DFT results

| formula | symmetry | system | functional | remark | result |
|---|---|---|---|---|---|
| GeSc2Te4 | - | 2D sheet, uniaxial Δa/a_0 = +0.8%, with a the shortest lattice vector | PBEsol | - | orientationally averaged effective hole mass (harmonic average) 0.276 m_0; E_strain 0.249 meV/atom; 2D uniaxial stress σ (positive in tension) 0.703 N/m |
| GeSi3O8 | P2/m | on the lattice of SnSi3O8 | PBE | - | CBM effective mass 0.35 m_0 |
| Cu2GaBS4 | I-4 | - | vdW-DF-cx | doubtful: it includes the strain energy of another functional's geometry | E_form -0.56 eV atom⁻¹ |
| ordered GaTe0.5Se0.5 | Cm | - | PBE+D3(BJ) | - | lattice parameter along the a axis 10.49 Å; b lattice parameter 3.983 Å; density ρ 5.406 g/cm^3; mean NN distance 2.533 Å; angle between the a and c axes of the conventional cell 105.9 deg; d_min(Te–first shell) 2.675 Å |